First-principles data

Crystal; System; Method; Result
AlN (aluminum nitride); sulfur-for-nitrogen substitution, q = +1; HSE06 hybrid DFT; "distance from S to Al (the 3 nearest Al) 2.19 Å; stretching force constant between S and Al (the 3 nearest Al) 10.4 eV/Å²; distance from S to Al (the 4th nearest Al) 2.25 Å; stretching force constant between S and Al (the 4th nearest Al) 7.1 eV/Å²"
zinc-blende aluminum phosphide; sulfur-for-phosphorus substitution, q = +1; r2SCAN meta-GGA; "distance from S to Al (the 4 nearest Al) 2.44 Å; stretching force constant between S and Al (the 4 nearest Al) 2.7 eV/Å²"
sapphire (alumina); sulfur-for-oxygen substitution, charge state q = 0; HSE06 hybrid DFT; "distance from S to Al (the 2 nearest Al) 2.09 Å; stretching force constant between S and Al (the 2 nearest Al) 16.3 eV/Å²; distance from S to Al (the 3rd to 4th nearest Al) 2.17 Å; stretching force constant between S and Al (the 3rd to 4th nearest Al) 10.7 eV/Å²"